KP<sub>2</sub>Rb<sub>3</sub>Zn (#160)
functional: LDA
calculated band gap: 0.51 eV

LaPdGaAl2, (100) film, about 9 Å thick ({100} on the underlying tetragonal axes), with Tl for the outermost Al
functional: HSE06
calculated band gap: 0.00 eV

Au<sub>3</sub>Cu<sub>2</sub>(001) slab (#71), 15.0 Å slab
functional: HSE06
calculated band gap: 0.00 eV

AcZnAsO (P4/nmm)
functional: HSE06
calculated band gap: 1.18 eV

Bi<sub>2</sub>Ca<sub>3</sub>Pd<sub>4</sub>(001) slab (#12), 8.9 Å slab
functional: HSEsol+SOC
calculated band gap: 0.00 eV

Mg2Al2Se3Te2 (P-3m1), sheet, 1 layer
functional: PBEsol+D3(BJ)
calculated band gap: 2.02 eV

Au6GeBi2 (P-3m1), (10-10) surface, 10.1 Å film
functional: HSE06
calculated band gap: 0.00 eV

PdNiSn4 (P21/c), (010) surface, 7.0 Å film
functional: HSE03
calculated band gap: 0.00 eV